Calculated properties

According to ensemble Monte Carlo (on r²SCAN's valleys corrected by HSE06), cubic magnesium thiogallate [Fd3̄m] (bands: hse06, direction: fastest, kelvin: 600, field: 100, length: 50) has an electron v_d,max (600 K) of 0.94 10⁷ cm/s, an applied field at 600 K needed to bring electrons to 90% of their highest drift velocity of 220 kV/cm, a drift velocity of electrons at 600 K in an electric field of 100 kV/cm of 0.44 10⁷ cm/s, an ensemble-averaged electron energy at a field of 100 kV/cm and a lattice temperature of 600 K of 0.098 eV, a 600 K electron v_avg from x = 0 to 50 nm under an applied field of 100 kV/cm of 0.43 10⁷ cm/s and a Monte Carlo electron mobility along the field at 600 K of 47 cm²/(V s).
At the ensemble Monte Carlo (on r²SCAN's valleys corrected by HSE06) level, monoclinic zinc phosphate [C2] (bands: hse06, direction: fastest, kelvin: 600, field: 100, length: 50) shows an electron v_d,max (600 K) of 1.55 10⁷ cm/s, an applied field at 600 K needed to bring electrons to 90% of their highest drift velocity of 840 kV/cm, a drift velocity of electrons at 600 K in an electric field of 100 kV/cm of 0.20 10⁷ cm/s, an ensemble-averaged electron energy at a field of 100 kV/cm and a lattice temperature of 600 K of 0.083 eV, a 600 K electron v_avg from x = 0 to 50 nm under an applied field of 100 kV/cm of 0.19 10⁷ cm/s and a Monte Carlo electron mobility along the field at 600 K of 20 cm²/(V s).
At the ensemble Monte Carlo (on r²SCAN's valleys corrected by HSE06, with an input set by hand) level, monoclinic ZnBe₄O₅ [P2₁] (bands: hse06, direction: fastest, kelvin: 600, field: 100, length: 50, deformation: 0.5) (remark: with an input chosen by hand) shows an electron v_d,max (600 K) of 2.06 10⁷ cm/s, an applied field at 600 K needed to bring electrons to 90% of their highest drift velocity of 1000 kV/cm, a drift velocity of electrons at 600 K in an electric field of 100 kV/cm of 0.41 10⁷ cm/s, an ensemble-averaged electron energy at a field of 100 kV/cm and a lattice temperature of 600 K of 0.085 eV, a 600 K electron v_avg from x = 0 to 50 nm under an applied field of 100 kV/cm of 0.40 10⁷ cm/s and a Monte Carlo electron mobility along the field at 600 K of 46 cm²/(V s).